ordered Hg0.5Cd0.5S0.5Te0.5 (#160) by MACE-MPA-0 (machine-learned potential) (remark: without LO-TO splitting) => top zone-centre optical mode 245 cm⁻¹
ZnPb3S3Te (#160) by HSE06 hybrid DFT => theoretical smallest valence-to-conduction band gap at the same k-point 2.197 eV